Computed values

At the LAK on r²SCAN geometries level, an O atom (bonded to 2 In and 1 Ga; 2.93 Å from the defect) at an O vacancy (charge 0; the missing O was bonded to 1 In and 3 Ga; nearest metals Ga at 1.8 Å, Ga at 2.3 Å, Ga at 2.3 Å, In at 2.4 Å and Ga at 3.6 Å) in amorphous InGaZnO₄ (remark: such values missed their lab check; a learned potential made the glass; it may ionize in a larger cell) shows an oxygen-17 quadrupolar coupling C_Q of 5.36 MHz.